DFT results

Ga dangling bond (backed by two As and one O) with Ge in place of the Ga near the interface of Al2O3 on cation-terminated In0.5Ga0.5As(001), 0.3 Å into the In0.5Ga0.5As from interface 2, the lower cation-terminated (001) face of In0.5Ga0.5As against Al2O3 by HISS (remark: one site in one model; shallow levels aren't counted; the defect moves or rebonds away from this site) => preferred charge state in the p-type limit (Fermi level at the In0.5Ga0.5As VBM) 2 e, stable charge state for the Fermi level at the In0.5Ga0.5As conduction band minimum 0.00 e